* amorphous InGaZnO4 of low density (5.24 g/cm³), 24 In atoms, defect-free, quenched sample 8: HSE06 on r2SCAN geometries (remark: such values missed their lab check, which had only other elements; a learned potential made the glass) overall mean magnitude of the ¹¹⁵In NMR quadrupolar coupling C_Q 228 MHz, mean indium-115 quadrupolar coupling magnitude C_Q for the 15 atoms with 5 oxygen nearest neighbours 230 MHz, mean indium-115 quadrupolar coupling magnitude C_Q for the 7 atoms with 6 oxygen nearest neighbours 219 MHz